First-principles data

Compound  System  Functional  Remark  Result
(001) silicon with HfO<sub>2</sub> over an interlayer of SiO<sub>2</sub>  O vacancy (charge +2; 1.6 Å into the amorphous HfO2 from the SiO2/HfO2 interface nearest the channel's upper face; nearest its centre are O at 1.1 Å, O at 1.5 Å and Hf at 2.0 Å) in a stack  PBEsol on HSE06 geometries  atoms' shifts narrowly missed their lab check; one small model of the interface; includes a wider rearrangement of the stack; atoms move off their sites; the defect has rebonded away from its first site  defect-induced chemical shift of the oxygen 1s binding energy (initial state, one atom, 2nd highest value among 3 environments at 3.4 Å from the defect centre) 0.13 eV; initial-state O 1s core-electron binding energy shift (ΔCEBE) induced by the defect on one atom lying 3.4 Å from its centre, the highest in value of 3 classes at that radius 0.26 eV; defect-induced initial-state Hf 4f binding-energy shift for one atom 3.5 Å from the defect center (lower-valued of 2 site types at that distance) -0.15 eV; initial-state contribution to the defect-induced Hf 4f binding-energy shift ΔE<sub>B</sub> of an individual atom 3.5 Å from the defect center (algebraically higher of 2 distinct shifts at that distance) 0.27 eV
amorphous HfO<sub>2</sub> on an amorphous SiO<sub>2</sub> substrate  interstitial O (charge 0; 0.7 Å into the amorphous SiO2 from the interface; nearest its centre are O at 0.0 Å, Si at 1.6 Å and Hf at 2.0 Å) in a stack  PBEsol on HSE06 geometries  atoms' shifts narrowly missed their lab check; one small model of the interface; includes a wider rearrangement of the stack; atoms move off their sites  defect-induced O 1s core-level binding energy shift (initial-state approximation, mean of 2 atoms at 3.8 Å from the defect centre) -0.08 eV; defect-induced initial-state Si 2p CLS of a single atom at 3.8 Å from the centre of the defect -0.08 eV